Q: What does DFT (PBEsol) give for Hg3ZnS3Se (Pm)?
A: The B_0 is 60 GPa.

Task: estimate the HSE12s result for Zn3BiI3 (Pm).
Answer: V/N 37 Å^3/atom

Task: estimate the DFT (PBEsol) result for rubidium tellurite (Rb2TeO3) (P321) (-0.75% biaxial strain in the (0001) plane) (remark: without LO-TO splitting).
Answer: highest phonon wavenumber at q = 0 (without LO–TO splitting) 747 cm^-1

Task: estimate the rVV10 result for HfTiS2Se2 (P2/m).
Answer: highest Gamma-point phonon wavenumber of the calculated cell 310.3 cm^-1

Task: estimate the N12 result for FeRh2In (P4/mmm) (-4.5% uniaxial strain along [100]).
Answer: V/N 15 Å^3/atom

Task: estimate the r2SCAN meta-GGA result for ZrIn6 (Fm-3m).
Answer: resistivity ρ at 300 K 38 μΩ cm

Q: What does SG4 give for Sn4O2F2IBr (Cmm2) (remark: doubtful: it includes the strain energy of another functional's geometry)?
A: The alloy formation enthalpy from the Cmme parent compounds Sn2OFBr and Sn2OFI is 17.45 meV/atom.

Q: What does DFT (PBEsol) give for TiMoN (P31m)?
A: The resistivity ρ at 300 K is 43 μΩ cm.